Crystal & Symmetry & Method & Result \\
\hline
sodium tin fluoride (Na$_2$SnF$_6$) & P-31m, No. 162 & HSE06 hybrid DFT & lattice parameter along the a axis 5.489 Å; unit-cell parameter c 4.777 Å \\
vanadium gold silicide (V$_6$AuSi) & Pm-3, No. 200 & r2SCAN meta-GGA & lattice parameter along the a axis 4.768 Å \\
potassium zirconium niobium oxide (K$_3$ZrNb$_2$O$_9$) & P-3m1, No. 164 & r2SCAN meta-GGA & lattice parameter along the a axis 5.740 Å; unit-cell parameter c 7.034 Å \\
titanium copper sulfide (Ti$_3$Cu$_3$S$_8$) & R-3m, No. 166 & DFT (PBEsol) & lattice parameter along the a axis 6.898 Å; unit-cell parameter c 17.39 Å; ρ$_{calc}$ 4.108 g cm⁻³; mean nearest-neighbour distance 2.273 Å; average distance from Cu to its 4 nearest neighbors 2.285 Å \\